DFT results

| crystal | symmetry | system | functional | remark | result |
|---|---|---|---|---|---|
| A15 Ta3Au | Pm-3n, cubic | - | PET-OMat-S (machine-learned potential) | - | formation energy per atom -0.06 eV atom⁻¹ |
| trigonal SeAsPO6F2 | P3, trigonal | - | BEEF-vdW | - | formation energy per atom -1.44 eV atom⁻¹ |
| tetragonal Sr2SF2 | I4/mmm, tetragonal | - | SevenNet-l3i5+D3(BJ) (machine-learned potential) | - | elastic constant C44 9.53 GPa; ω_max(Γ) of the simulation cell 333.9 cm-1; Poisson's ratio (Voigt–Reuss–Hill average) 0.338; v_L (polycrystal) 4.538 km/s; S-wave velocity of the polycrystalline material 2.243 km/s; elastic Debye temperature θ_D 279.2 K |
| monoclinic ordered Cs0.4Na0.6H | C2/m, monoclinic | - | DFT-r2SCAN | doubtful | directional harmonic mean hole mass ⟨1/m_h*⟩⁻¹ 1.608 m0 |
| tetragonal Ti4VIr3 | I4/mmm, tetragonal | - | LAK | - | mean density of states in a window of roughly ±0.2 eV centred on E_F 0.421 states/eV per atom |
| MgSnO3 | P21/m | -0.8% uniaxial strain along [010] | rigid-ion Morse (force field) | without LO-TO splitting | top zone-centre optical mode 781 cm-1 |
| cubic LiAg3 | Pm-3m, cubic | cell parameters taken from PtAg3 | rev-vdW-DF2 | without LO-TO splitting | top zone-centre optical mode 295 cm-1 |
| orthorhombic Pt4AgTiCu4 | Pmmm, orthorhombic | - | DFT-HSE06 | - | mean density of states in a window of roughly ±0.4 eV centred on E_F 0.312 states/eV per atom; energy relative to the composition-weighted average of Pt4AgCu5 and Pt4AgTi5 in their Pmmm forms -143.3 meV atom⁻¹ |
| TiNbCN | Pmm2 | - | DFT-PBEsol | - | incompressibility 270 GPa |
| CaMg2Pd2 | I4/mmm | - | r2SCAN+SOC | - | mean density of states in a window of roughly ±0.4 eV centred on E_F 0.356 states/eV per atom |
| ZnCuSb2 | Amm2 | - | DFT-PBEsol | - | incompressibility 54 GPa |
| Y2Zn2Te | P-6m2 | - | r2SCAN+rVV10 | - | calculated VBM–CBM gap 0.00 eV |
| rhombohedral ordered Mo0.25W0.75Se3 | R-3, rhombohedral | - | DFT-PBEsol | - | incompressibility 91 GPa |
| monoclinic ordered GeS0.5Te0.5 | Cm, monoclinic | (001) in-plane biaxial strain of +1% | DFT-HSE06 | - | calculated E_g^dir 1.138 eV; energy difference ΔE with respect to the unstrained lattice 0.810 meV atom⁻¹; average of the two in-plane principal stresses (tension taken as positive) 0.518 GPa |
| MnW5Si2 | P-4m2 | - | PBEsol+DMFT | - | maximum long-time d-shell magnetic moment in the paramagnetic phase 0.472 Bohr magnetons; largest equal-time local magnetic moment of any d shell 2.039 Bohr magnetons; quasiparticle mass renormalization 1.203 |
| orthorhombic Ag2ZnSiS4 | Pmn21, orthorhombic | - | DFT-r2SCAN | - | ε_s 8.5 |
| triclinic V4AlZn5 | P1, triclinic | - | PET-OMat-S (machine-learned potential) | - | formation energy per atom 0.00 eV atom⁻¹ |
| monoclinic Cu2CdSiSe2Te2 | C2, monoclinic | - | HISS+SOC | - | V/N 25.1 Å3/atom |
| orthorhombic LaAuTe2 | Pnnm, orthorhombic | - | DFT-PBEsol | - | incompressibility 32 GPa |
| tetragonal Ta2Pb | I4/mmm, tetragonal | -3.6% (110) biaxial strain, out-of-plane dimension fixed | MACE-MPA-0 (machine-learned potential) | - | energy difference ΔE with respect to the unstrained lattice 83.93 meV atom⁻¹; average of the two in-plane principal stresses (tension taken as positive) -21.73 GPa |
| tetragonal Rb2KTeH | P4/mmm, tetragonal | - | DFT-PBEsol | - | calculated E_g^dir 2.645 eV |
| monoclinic InGa3AsN3 | Pm, monoclinic | - | DFT-HSE06 | - | V/N 14.8 Å3/atom |
| orthorhombic MgGa2Se4 | Cmcm, orthorhombic | - | DFT-HSE06 | doubtful: it includes the strain energy of another functional's geometry | formation energy per atom -0.66 eV atom⁻¹ |
| rhombohedral ZnRhF6 | R-3, rhombohedral | +2.4% (0001) biaxial strain, out-of-plane dimension fixed | DFT-PBEsol | - | mean density of states in a window of roughly ±0.2 eV centred on E_F 0.858 states/eV per atom; spin polarisation of the electronic states near the Fermi level -95.81 %; largest atomic spin magnetic moment 0.576 Bohr magnetons; energy difference ΔE with respect to the unstrained lattice 2.613 meV atom⁻¹; average of the two in-plane principal stresses (tension taken as positive) 1.282 GPa |